Formula & Symmetry & System & Theory & Remark & Result \\
\hline
Al2 Ge2 La1 & P$\bar{3}$m1, #164 & geometry optimized at the r²SCAN level & LAK + Boltzmann transport with a constant mean free path & the same calculation in r2SCAN missed its lab check; so anisotropic that a polycrystal's value can lie far from the mean & single-band carrier concentration at 295 K from the absolute value of the mean R$_{H}$ 1.48 ×10²² cm⁻³; Hall mobility at 295 K divided by the mean free path in nm 2.24 cm² V⁻¹ s⁻¹ \\
anti-rutile dititanium nitride & - & geometry optimized at the r²SCAN level & r2SCAN + Boltzmann transport with a constant mean free path & this method missed its lab check; so anisotropic that a polycrystal's value can lie far from the mean & single-band carrier concentration at 295 K from the absolute value of the mean R$_{H}$ 2.70 ×10²² cm⁻³; Hall mobility at 295 K divided by the mean free path in nm 1.79 cm² V⁻¹ s⁻¹ \\
Hf2 Ni3 Si4 & Cmce, #64 & r²SCAN meta-GGA geometry, axes labelled b, c, a from longest to shortest & HSE06 + Boltzmann transport with a constant mean free path & the same calculation in r2SCAN missed its lab check; so anisotropic that a polycrystal's value can lie far from the mean & single-band carrier concentration at 295 K from the absolute value of the mean R$_{H}$ 1.56 ×10²² cm⁻³; Hall mobility at 295 K divided by the mean free path in nm 2.01 cm² V⁻¹ s⁻¹ \\
Au1 Cu1 Sn1 & I4/mmm, #139 & geometry optimized at the r²SCAN level & r2SCAN + Boltzmann transport with a constant mean free path & this method missed its lab check; the bands' parts of the mean Hall coefficient nearly cancel, so unequal scattering could change even its sign & single-band carrier concentration at 295 K from the absolute value of the mean R$_{H}$ 13.1 ×10²² cm⁻³; Hall mobility at 295 K divided by the mean free path in nm 0.437 cm² V⁻¹ s⁻¹ \\
Pt2 Ta1 & Cmcm, #63 & r2SCAN-optimized geometry, lattice parameters a > b > c & r2SCAN + SOC + Boltzmann transport with a constant mean free path & the same calculation in r2SCAN missed its lab check & single-band carrier concentration at 295 K from the absolute value of the mean R$_{H}$ 5.31 ×10²² cm⁻³; Hall mobility at 295 K divided by the mean free path in nm 0.704 cm² V⁻¹ s⁻¹ \\
Hg2 K1 & Imma, #74 & r²SCAN geometry, a < b < c setting & PBEsol + Boltzmann transport with a constant mean free path & the same calculation in r2SCAN missed its lab check & single-band carrier concentration at 295 K from the absolute value of the mean R$_{H}$ 2.54 ×10²² cm⁻³; Hall mobility at 295 K divided by the mean free path in nm 1.37 cm² V⁻¹ s⁻¹ \\
L12 ScPd$_{3}$ & - & geometry optimized at the r²SCAN level & HSE06 + Boltzmann transport with a constant mean free path & the same calculation in r2SCAN missed its lab check & single-band carrier concentration at 295 K from the absolute value of the mean R$_{H}$ 4.57 ×10²² cm⁻³; Hall mobility at 295 K divided by the mean free path in nm 0.913 cm² V⁻¹ s⁻¹ \\
L12 TiRh$_{3}$ & - & geometry optimized at the r²SCAN level & r2SCAN + SOC + Boltzmann transport with a constant mean free path & the same calculation in r2SCAN missed its lab check & single-band carrier concentration at 295 K from the absolute value of the mean R$_{H}$ 4.46 ×10²² cm⁻³; Hall mobility at 295 K divided by the mean free path in nm 1.96 cm² V⁻¹ s⁻¹ \\
rock-salt lutetium monosulfide & Fm$\bar{3}$m, #225 & geometry optimized at the r²SCAN level & PBEsol + Boltzmann transport with a constant mean free path & the same calculation in r2SCAN missed its lab check & single-band carrier concentration at 295 K from the absolute value of the mean R$_{H}$ 3.40 ×10²² cm⁻³; Hall mobility at 295 K divided by the mean free path in nm 1.96 cm² V⁻¹ s⁻¹ \\
antiperovskite La$_{3}$PbC & - & geometry optimized at the r²SCAN level & r2SCAN + SOC + Boltzmann transport with a constant mean free path & the same calculation in r2SCAN missed its lab check & single-band carrier concentration at 295 K from the absolute value of the mean R$_{H}$ 0.861 ×10²² cm⁻³; Hall mobility at 295 K divided by the mean free path in nm 2.81 cm² V⁻¹ s⁻¹ \\
Ca3 Ge4 Ir4 & I$\bar{4}$3m, #217 & geometry optimized at the r²SCAN level & LAK + Boltzmann transport with a constant mean free path & the same calculation in r2SCAN missed its lab check & single-band carrier concentration at 295 K from the absolute value of the mean R$_{H}$ 2.58 ×10²² cm⁻³; Hall mobility at 295 K divided by the mean free path in nm 0.800 cm² V⁻¹ s⁻¹ \\
LaRu2Si2 & I4/mmm & r2SCAN structure & HSE06 + Boltzmann transport with a constant mean free path & the same calculation in r2SCAN missed its lab check; so anisotropic that a polycrystal's value can lie far from the mean & single-band carrier concentration at 295 K from the absolute value of the mean R$_{H}$ 2.35 ×10²² cm⁻³; Hall mobility at 295 K divided by the mean free path in nm 1.51 cm² V⁻¹ s⁻¹ \\
Mo3Ir & Pm-3n & r2SCAN structure & HSE06 + Boltzmann transport with a constant mean free path & the same calculation in r2SCAN missed its lab check; the lattice has imaginary phonons at 295 K in one or more functionals; the mean Hall coefficient's sign depends on the scattering that is assumed & single-band carrier concentration at 295 K from the absolute value of the mean R$_{H}$ 24.5 ×10²² cm⁻³; Hall mobility at 295 K divided by the mean free path in nm 0.242 cm² V⁻¹ s⁻¹ \\
Ga3 Ta5 & I4/mcm, #140 & geometry optimized at the r²SCAN level & PBEsol + Boltzmann transport with a constant mean free path & the same calculation in r2SCAN missed its lab check; so anisotropic that a polycrystal's value can lie far from the mean & single-band carrier concentration at 295 K from the absolute value of the mean R$_{H}$ 2.92 ×10²² cm⁻³; Hall mobility at 295 K divided by the mean free path in nm 1.00 cm² V⁻¹ s⁻¹ \\
Cu1 Hf5 Sb3 & P6$_{3}$/mcm, #193 & geometry optimized at the r²SCAN level & LAK + Boltzmann transport with a constant mean free path & the same calculation in r2SCAN missed its lab check; so anisotropic that a polycrystal's value can lie far from the mean & single-band carrier concentration at 295 K from the absolute value of the mean R$_{H}$ 1.43 ×10²² cm⁻³; Hall mobility at 295 K divided by the mean free path in nm 1.97 cm² V⁻¹ s⁻¹ \\
Be5 Sc1 & P6/mmm, #191 & geometry optimized at the r²SCAN level & PBEsol + Boltzmann transport with a constant mean free path & the same calculation in r2SCAN missed its lab check & single-band carrier concentration at 295 K from the absolute value of the mean R$_{H}$ 4.08 ×10²² cm⁻³; Hall mobility at 295 K divided by the mean free path in nm 1.30 cm² V⁻¹ s⁻¹ \\
4H hexagonal metallic silver & - & geometry optimized at the r²SCAN level & r2SCAN + SOC + Boltzmann transport with a constant mean free path & the same calculation in r2SCAN missed its lab check & single-band carrier concentration at 295 K from the absolute value of the mean R$_{H}$ 7.75 ×10²² cm⁻³; Hall mobility at 295 K divided by the mean free path in nm 0.936 cm² V⁻¹ s⁻¹ \\
Pt9 Sc5 Si7 & P$\bar{6}$, #174 & geometry optimized at the r²SCAN level & HSE06 + Boltzmann transport with a constant mean free path & the same calculation in r2SCAN missed its lab check; so anisotropic that a polycrystal's value can lie far from the mean & single-band carrier concentration at 295 K from the absolute value of the mean R$_{H}$ 0.443 ×10²² cm⁻³; Hall mobility at 295 K divided by the mean free path in nm 1.99 cm² V⁻¹ s⁻¹ \\
Sr1 Zn5 & P6/mmm, #191 & geometry optimized at the r²SCAN level & PBEsol + Boltzmann transport with a constant mean free path & the same calculation in r2SCAN missed its lab check & single-band carrier concentration at 295 K from the absolute value of the mean R$_{H}$ 5.79 ×10²² cm⁻³; Hall mobility at 295 K divided by the mean free path in nm 0.891 cm² V⁻¹ s⁻¹ \\
Ba1 Pt1 Sb1 & P$\bar{6}$m2, #187 & geometry optimized at the r²SCAN level & HSE06 + Boltzmann transport with a constant mean free path & the same calculation in r2SCAN missed its lab check; without dispersion, so weakly bound layers or chains may lie too far apart; so anisotropic that a polycrystal's value can lie far from the mean & single-band carrier concentration at 295 K from the absolute value of the mean R$_{H}$ 0.897 ×10²² cm⁻³; Hall mobility at 295 K divided by the mean free path in nm 3.72 cm² V⁻¹ s⁻¹ \\
ThCr2Si2-type LaIr$_{2}$Si$_{2}$ & - & geometry optimized at the r²SCAN level & r2SCAN + SOC + Boltzmann transport with a constant mean free path & the same calculation in r2SCAN missed its lab check; so anisotropic that a polycrystal's value can lie far from the mean & single-band carrier concentration at 295 K from the absolute value of the mean R$_{H}$ 2.08 ×10²² cm⁻³; Hall mobility at 295 K divided by the mean free path in nm 1.57 cm² V⁻¹ s⁻¹ \\
ScPd2Ga & Fm-3m & r2SCAN structure & HSE06 + Boltzmann transport with a constant mean free path & the same calculation in r2SCAN missed its lab check; the lattice has imaginary phonons at 295 K in one or more functionals & single-band carrier concentration at 295 K from the absolute value of the mean R$_{H}$ 6.46 ×10²² cm⁻³; Hall mobility at 295 K divided by the mean free path in nm 1.03 cm² V⁻¹ s⁻¹ \\
Ta3B2 & P4/mbm & r2SCAN structure & HSE06 + Boltzmann transport with a constant mean free path & the same calculation in r2SCAN missed its lab check & single-band carrier concentration at 295 K from the absolute value of the mean R$_{H}$ 2.12 ×10²² cm⁻³; Hall mobility at 295 K divided by the mean free path in nm 1.88 cm² V⁻¹ s⁻¹ \\
ZrAl3-type Pd$_{3}$In & - & geometry optimized at the r²SCAN level & PBEsol + Boltzmann transport with a constant mean free path & the same calculation in r2SCAN missed its lab check & single-band carrier concentration at 295 K from the absolute value of the mean R$_{H}$ 0.657 ×10²² cm⁻³; Hall mobility at 295 K divided by the mean free path in nm 2.85 cm² V⁻¹ s⁻¹ \\
Pt1 Sb1 Sr1 & P$\bar{6}$m2, #187 & geometry optimized at the r²SCAN level & HSE06 + Boltzmann transport with a constant mean free path & the same calculation in r2SCAN missed its lab check; without dispersion, so weakly bound layers or chains may lie too far apart; so anisotropic that a polycrystal's value can lie far from the mean & single-band carrier concentration at 295 K from the absolute value of the mean R$_{H}$ 1.68 ×10²² cm⁻³; Hall mobility at 295 K divided by the mean free path in nm 2.27 cm² V⁻¹ s⁻¹ \\
Ge2 Li7 & Cmmm, #65 & at the r2SCAN equilibrium geometry, lattice constants ordered c < a < b & HSE06 + Boltzmann transport with a constant mean free path & the same calculation in r2SCAN missed its lab check; so anisotropic that a polycrystal's value can lie far from the mean & single-band carrier concentration at 295 K from the absolute value of the mean R$_{H}$ 2.01 ×10²² cm⁻³; Hall mobility at 295 K divided by the mean free path in nm 0.617 cm² V⁻¹ s⁻¹ \\
Chevrel-phase NaMo$_{6}$Se$_{8}$ & - & geometry optimized at the r²SCAN level & PBEsol + Boltzmann transport with a constant mean free path & the same calculation in r2SCAN missed its lab check & single-band carrier concentration at 295 K from the absolute value of the mean R$_{H}$ 1.05 ×10²² cm⁻³; Hall mobility at 295 K divided by the mean free path in nm 1.31 cm² V⁻¹ s⁻¹ \\
Rh3Tl2S2 & R-3m & r2SCAN structure & HSE06 + Boltzmann transport with a constant mean free path & the same calculation in r2SCAN missed its lab check & single-band carrier concentration at 295 K from the absolute value of the mean R$_{H}$ 1.25 ×10²² cm⁻³; Hall mobility at 295 K divided by the mean free path in nm 2.54 cm² V⁻¹ s⁻¹ \\
Ga1 Ni1 Zr1 & P$\bar{6}$2m, #189 & geometry optimized at the r²SCAN level & r2SCAN + SOC + Boltzmann transport with a constant mean free path & the same calculation in r2SCAN missed its lab check; so anisotropic that a polycrystal's value can lie far from the mean; numerically unsure, as it hardly conducts in one direction & single-band carrier concentration at 295 K from the absolute value of the mean R$_{H}$ 0.401 ×10²² cm⁻³ \\
Li5 Tl2 & R$\bar{3}$m, #166 & geometry optimized at the r²SCAN level & LAK + Boltzmann transport with a constant mean free path & the same calculation in r2SCAN missed its lab check & single-band carrier concentration at 295 K from the absolute value of the mean R$_{H}$ 5.76 ×10²² cm⁻³; Hall mobility at 295 K divided by the mean free path in nm 0.865 cm² V⁻¹ s⁻¹ \\
Cu1 Ga1 Zr1 & P6$_{3}$/mmc, #194 & geometry optimized at the r²SCAN level & PBEsol + Boltzmann transport with a constant mean free path & the same calculation in r2SCAN missed its lab check; the lattice has imaginary phonons at 295 K in one or more functionals & single-band carrier concentration at 295 K from the absolute value of the mean R$_{H}$ 2.95 ×10²² cm⁻³; Hall mobility at 295 K divided by the mean free path in nm 2.00 cm² V⁻¹ s⁻¹ \\
delta-Pd$_{2}$Al$_{3}$ & - & geometry optimized at the r²SCAN level & HSE06 + Boltzmann transport with a constant mean free path & the same calculation in r2SCAN missed its lab check & single-band carrier concentration at 295 K from the absolute value of the mean R$_{H}$ 2.72 ×10²² cm⁻³; Hall mobility at 295 K divided by the mean free path in nm 1.60 cm² V⁻¹ s⁻¹ \\